First-principles data

La2Ni4P3 in #119, neutral La vacancy, 36-atom cell, μi = μi(pure element) | PBEsol | formation enthalpy: 4.80 eV
α-cristobalite germanium dioxide(100) slab, film thickness 7.5 Å | r²SCAN | ionization energy: 7.85 eV
Sr5Zn6 in C2/m, Ga substituting for Zn (site 3 of 3), 1 in 18 | N12 | electronic DOS in a window of about ±0.4 eV centered on the Fermi energy: 0.818 states/eV per atom
SnNi2S3 in P-3m1 | rev-vdW-DF2 (remark: doubtful: it includes the strain energy of another functional's geometry) | E_form: -0.48 eV per atom
Mg3RhCu2(110) slab in #123, film thickness 6.6 Å | v2-sregTM | work function Φ: 4.14 eV
Ru3Al2B2(100) slab in #65, film thickness 4.5 Å | HSE06 | calculated Eg: 0.00 eV
ordered Ga0.4Al0.6Sb in #119, neutral Ga vacancy, 30-atom cell, μi = μi(pure element) | r2SCAN+D3(BJ)-ATM (remark: doubtful: it includes the strain energy of another functional's geometry) | formation enthalpy: 2.99 eV
ordered InP0.75Sb0.25(11-20) slab in #160, film thickness 10.7 Å | HSE06 | calculated Eg: 1.35 eV
Y2Pt4InGa in P-3m1 | HSE06 | electronic DOS in a window of about ±0.2 eV centered on the Fermi energy: 0.449 states/eV per atom
Hf2ZrNbN4 in #166 | r²SCAN (remark: doubtful) | electronic DOS in a window of about ±0.4 eV centered on the Fermi energy: 0.341 states/eV per atom
In3P2Sb(110) slab in #36, film thickness 12.7 Å | HSE06 | mean nearest-neighbour distance: 2.578 Å | film thickness (nucleus to nucleus): 11.95 Å | shortest interatomic distance d_min: 2.479 Å
Fe6NiPt in P4/mmm | r²SCAN | electronic DOS in a window of about ±0.4 eV centered on the Fermi energy: 0.691 states/eV per atom | spin polarization near EF: -62.99 % | max. atomic spin moment ms: 3.032 μB